Formula & Symmetry & System & Theory & Remark & Surface energy γ [J/m^2] \\
\hline
triclinic In$_2$Ag$_2$Au$_3$ & P$\bar{1}$, no. 2 & (001) slab, 13.2 Å thin film & WC & doubtful: it includes the strain energy of another functional's geometry & 1.1 \\